PBEsol gives the (110) surface of Zr2Ta2Rh (space group I4/mmm) (4.7 Å film) a surface energy of 2.1 J/m².
PBEsol gives the (10-11) surface of alpha-quartz GeO2 (space group P3121) (10.3 Å film) a surface energy of 1.3 J/m².
MEAM (force field) gives the Ag9Cu (101) surface (space group P4/m) (thickness t = 13.5 Å) a surface energy of 1.0 J/m².
PBEsol predicts that the (100) surface of Ag2Cu3 (space group P4/mmm) (9.7 Å film) has a surface energy of 1.5 J/m².